DFT results

Task: estimate the LDA result for In2Ga2AlPAs4 in Cm (remark: doubtful: it includes the strain energy of another functional's geometry).
Answer: E_mix (ref. Ga4AlPAs4 and In4AlPAs4, both Imm2) 6.845 meV/atom